Simulation summary

Calculations on CsKNiCl5 [Imm2] with r²SCAN50 yield a volume per atom of 30.8 A^3/atom.
With AM05, we obtain for a neutral Cd monovacancy (site 1 of 4) in Mg2Cd4Se3Te3 [No. 8] (36-atom cell, from the pure elements) (remark: doubtful: it includes the strain energy of another functional's geometry) an E_form of 2.87 eV.